With optB88-vdW, we obtain for 1T-TiTe2 [P-3m1] (at 4 GPa) a density of states within about 0.2 eV of the Fermi level of 0.459 states/eV per atom and a mean Fermi velocity of 4.910 10⁵ m/s. With DFT (LDA), we obtain for Co4 Mn3 [R-3m] (-3% biaxial strain in the (0001) plane) a density of states within about 0.2 eV of the Fermi level of 1.417 states/eV per atom, an energy relative to the unstrained cell of 44.87 meV/atom and a mean in-plane stress, positive in tension of -26.41 GPa. With DFT-PBEsol, we obtain for SnCdSe2 [R-3m] (on the lattice of SnHgSe2) (remark: doubtful) a density of states within about 0.2 eV of the Fermi level of 0.103 states/eV per atom. With rev-vdW-DF2, we obtain for Mo1 Se1 Te3 V1 [P3m1] (remark: doubtful) a density of states within about 0.2 eV of the Fermi level of 0.280 states/eV per atom and a spin polarisation near the Fermi level of -16.24 %.